DFT results

formula; space group; case; method; volume [A^3/atom]
infinite-layer LaNiO2; -; biaxially strained by -2% in the (100) plane; PBEsol; 12
As2Bi4S3; P-3m1; -; rVV10; 28
AsClSe; C2/m; at 4 GPa; rVV10; 23
PtSnTe6Zr; Cm; -; r²SCAN+D3(BJ); 30
BHfSTi; P63mc; -; PBEsol; 14
K3SSe3Ta; Cm; -; PBEsol; 32
AlPt3Sc2; R-3m; -; r2SCAN; 17
CuAlSeS; Pm; -; PET-OMAD-S (machine-learned potential); 23